First-principles data

Formula & Case & Theory & Result \\
\hline
third transition state in the aqueous cleavage of the Si-C bond of SiF3-CH2Cl (a cluster model of a low-k film, as made or after a plasma) by F⁻ & 3 further explicit waters, etchant at 1 mol/L, associative path; at this point: Si-C breaks and H transfer & B3LYP-D4/C-PCM & Si-C distance (bond to the leaving group) 2.338 Å; magnitude of the imaginary frequency 1495 cm-1 \\
third transition state in the aqueous cleavage of the Si-C bond of SiF3-CH3 (a cluster model of a low-k organosilicate) by F⁻ & 6 further explicit waters, etchant at 1 mol/L, associative path; at this point: Si-C breaks and H transfer & B3LYP-D4/C-PCM & Si-C distance (bond to the leaving group) 2.141 Å; magnitude of the imaginary frequency 1505 cm-1 \\
product complex of the gas-phase reaction MoH2Cp2 + SiH(NH2)3 → MoH3Cp + Si(NH2)3(cyclo[CHCHCHCHCH]) & singlet; second reactant: a molecular model of a hydride on nitride; surface modeled: silicon nitride & ωB97X-D3(BJ) & Si-C distance (bond that the reaction forms) 1.88 Å; Si-C Mayer bond order (bond that the reaction forms) 0.99 \\
transition state for the gas-phase protolysis reaction Si(CH$_{3}$)$_{3}$(OCH$_{3}$) + CH$_{3}$OH → Si(CH$_{3}$)$_{2}$(OCH$_{3}$)$_{2}$ + CH$_{4}$ & singlet PES & ωB97X-D3(BJ) & Si-C distance (breaking bond) 2.24 Å; Si-C Mayer bond order (breaking bond) 0.68; H-O distance (breaking bond) 1.08 Å; H-O Mayer bond order (breaking bond) 0.62; Si-O distance (forming bond) 1.88 Å; Si-O Mayer bond order (forming bond) 0.61 \\